{"compound": "Au2 Ba2 F2 S1 Te1", "space_group": "P4mm", "method": "HSE", "formation energy from the elements [eV/atom]": -2.02}
{"compound": "Hg3 Se5 Te1 Zn3", "space_group": "P3m1", "method": "r²SCAN", "formation energy from the elements [eV/atom]": -0.47}
{"compound": "SnSSe", "space_group": "Pmc21", "method": "rev-vdW-DF2", "formation energy from the elements [eV/atom]": -0.42}
{"compound": "As4 Ga4 S1 Zn1", "space_group": "R3m", "method": "r²SCAN", "formation energy from the elements [eV/atom]": -0.54}
{"compound": "Ba2 Cu6 In1", "space_group": "P-3m1", "method": "r2SCAN+D4+SOC", "formation energy from the elements [eV/atom]": 0.11}
{"compound": "ordered TlLiSe0.5Te0.5", "space_group": "P4mm", "method": "SevenNet-0 (machine-learned potential)", "formation energy from the elements [eV/atom]": -0.75}
{"compound": "Pt2 Se3 Te3 V1", "space_group": "Cm", "method": "PET-OMat-S (machine-learned potential)", "remark": "doubtful: it includes the strain energy of another functional's geometry", "formation energy from the elements [eV/atom]": -0.35}
{"compound": "Cu2CdGeS2Se2", "space_group": "C2", "method": "r²SCAN", "formation energy from the elements [eV/atom]": -0.47}
{"compound": "In7PN4Sb2", "space_group": "R3m", "method": "HSE", "formation energy from the elements [eV/atom]": 0.19}
{"compound": "Np1 Pd2 Si2", "space_group": "I4/mmm", "method": "r²SCAN", "remark": "not the ground state", "formation energy from the elements [eV/atom]": -0.81}
{"compound": "Be1 Ca1 H1 Sb1", "space_group": "P3m1", "method": "SevenNet-0 (machine-learned potential)", "formation energy from the elements [eV/atom]": -0.57}
{"compound": "K2MgI4", "space_group": "Cmmm", "method": "optB88-vdW", "remark": "doubtful: it includes the strain energy of another functional's geometry", "formation energy from the elements [eV/atom]": -1.61}
{"compound": "Au2 Ge1 S2 Se2 Sr1", "space_group": "P21212", "system": "ordered P21212 structure with 46% unlike-atom pairs", "method": "WC", "remark": "doubtful: it includes the strain energy of another functional's geometry", "formation energy from the elements [eV/atom]": -0.60}
{"compound": "Co2 Ge3 Zr1", "space_group": "I4/mmm", "method": "GGA-PBEsol", "formation energy from the elements [eV/atom]": -0.50}
{"compound": "ordered Ga0.5Al1.5NP", "space_group": "P3m1", "method": "r²SCAN", "formation energy from the elements [eV/atom]": -0.65}
{"compound": "Al1 Ni1 Rh1", "space_group": "Fmmm", "method": "GGA-PBEsol", "formation energy from the elements [eV/atom]": -0.24}